DFT results

When the (11-20) surface of InGa2Al2As5 (R3m) (8.1 Å film) is calculated with PBEsol, the mean distance to the nearest neighbour is 2.458 Å, the distance between the film's outermost nuclei is 7.155 Å and the shortest distance between two atoms is 2.426 Å.

When the (11-20) face of CdSnTe<sub>2</sub> (cadmium tin telluride) (R-3m) (film thickness 4.4 Å) is calculated with PBE, the mean distance to the nearest neighbour is 2.846 Å, the distance between the film's outermost nuclei is 2.506 Å and the shortest distance between two atoms is 2.818 Å.

We ran PBE on the (001) face of CdAs (cadmium arsenide) (Pbca) (film thickness 12.2 Å) and found that its mean distance to the nearest neighbour is 2.567 Å, its distance between the film's outermost nuclei is 10.06 Å and its shortest distance between two atoms is 2.489 Å.

When the (010) face of LiCoF<sub>4</sub> (lithium cobalt fluoride) (P2<sub>1</sub>/c) (film thickness 4.8 Å) is calculated with r2SCAN (remark: not the ground state), the mean distance to the nearest neighbour is 1.824 Å, the distance between the film's outermost nuclei is 4.263 Å and the shortest distance between two atoms is 1.775 Å.

When the (100) face of CaMnSi (calcium manganese silicide) (P4/nmm) (film thickness 3.9 Å) is calculated with PBEsol, the mean distance to the nearest neighbour is 2.531 Å, the distance between the film's outermost nuclei is 2.300 Å and the shortest distance between two atoms is 2.360 Å.

We ran PBE on the (010) surface of NbWMo2 (Cmm2) (6.8 Å film) and found that its mean distance to the nearest neighbour is 2.716 Å, its distance between the film's outermost nuclei is 4.675 Å and its shortest distance between two atoms is 2.671 Å.

When the (010) surface of In3GaTe4 (P-1) (7.0 Å film) is calculated with PBEsol, the mean distance to the nearest neighbour is 2.939 Å, the distance between the film's outermost nuclei is 6.522 Å and the shortest distance between two atoms is 2.862 Å.

When the (010) face of VPtNi intermetallic (Imm2) (film thickness 5.5 Å) is calculated with PBE, the mean distance to the nearest neighbour is 2.516 Å, the distance between the film's outermost nuclei is 3.693 Å and the shortest distance between two atoms is 2.493 Å.

When a (11-20)-oriented PdPtSbBi surface (P3m1) (film thickness 6.3 Å) is calculated with PBEsol, the mean distance to the nearest neighbour is 2.676 Å, the distance between the film's outermost nuclei is 4.413 Å and the shortest distance between two atoms is 2.604 Å.

When a (10-10)-oriented cinnabar CdTe surface (film thickness 17.0 Å) is calculated with PBEsol, the mean distance to the nearest neighbour is 2.766 Å, the distance between the film's outermost nuclei is 16.36 Å and the shortest distance between two atoms is 2.701 Å.

When the (0001) surface of hcp Zn (P63/mmc) (12.0 Å film) is calculated with PBEsol, the mean distance to the nearest neighbour is 2.612 Å, the distance between the film's outermost nuclei is 9.383 Å and the shortest distance between two atoms is 2.612 Å.

We ran PBEsol on a (11-20)-oriented Sc<sub>3</sub>C<sub>2</sub>F surface (P-3m1) (film thickness 5.0 Å) and found that its mean distance to the nearest neighbour is 2.158 Å, its distance between the film's outermost nuclei is 3.199 Å and its shortest distance between two atoms is 2.062 Å.

When a (110)-oriented Heusler Ni<sub>2</sub>MnSn surface (film thickness 4.3 Å) is calculated with PBE, the mean distance to the nearest neighbour is 2.515 Å, the distance between the film's outermost nuclei is 2.651 Å and the shortest distance between two atoms is 2.470 Å.

When the (001) face of HfPtSi (hafnium platinum silicide) (Pnma) (film thickness 15.1 Å) is calculated with PBE, the mean distance to the nearest neighbour is 2.564 Å, the distance between the film's outermost nuclei is 13.75 Å and the shortest distance between two atoms is 2.452 Å.

When the (101) face of NiIn<sub>2</sub> intermetallic (I4/mcm) (film thickness 4.2 Å) is calculated with PBE, the mean distance to the nearest neighbour is 2.640 Å, the distance between the film's outermost nuclei is 2.445 Å and the shortest distance between two atoms is 2.558 Å.

When the (11-20) face of AlVC<sub>2</sub> (aluminum vanadium carbide) (R3m) (film thickness 6.5 Å) is calculated with PBEsol, the mean distance to the nearest neighbour is 1.862 Å, the distance between the film's outermost nuclei is 5.035 Å and the shortest distance between two atoms is 1.776 Å.